Calculated properties

r2SCAN molecular dynamics run on initially bare monoclinic HfO2(-111), after adding 10.7 HF per nm², one impact of a neutral 50 eV Ar atom, impacting along the normal, with in-plane distances of 1.26 Å from H (0.3 Å below the surface top) and 1.79 Å from F (0.2 Å below the surface top), at 0 K (remark: not checked against measurements; a longer run might end differently; one trajectory, not a mean) finished: post-relaxation number of broken bonds between the remaining slab atoms = 1, count of newly formed bonds among the remaining slab atoms after relaxation = 1